DFT (r2SCAN) run on UNi2Si2 (#129) finished: heat of formation = -0.70 eV atom⁻¹
DFT (r2SCAN) run on CsFe4As4 (Cmmm) finished: highest magnetic moment on any atom = 2.72 μB, saturation magnetic polarisation J_s = 0.00 T, absolute spin polarisation at the Fermi level = 0.0 %, energetic preference for ferromagnetism over the lowest-lying alternative ordering = -234 meV per magnetic atom
DFT (r2SCAN) run on Sr2TlIn (#225), without spin polarization finished: modulus of rigidity = 21 GPa, E = 52 GPa
DFT (r2SCAN) run on NiBe7B2 (I4/mmm), no spin finished: modulus of rigidity = 129 GPa, E = 303 GPa
DFT (r2SCAN) run on TiAuIn (#63) finished: heat of formation = -0.34 eV atom⁻¹
DFT-PBE run on Rb2CrMoF6 (#225) finished: heat of formation = -2.19 eV atom⁻¹
hybrid DFT (HSE06) run on ZnBe3Se4 (#121) finished: computed band-gap energy = 3.53 eV
DFT (r2SCAN) run on WOs4 (#11) finished: modulus of rigidity = 235 GPa, E = 591 GPa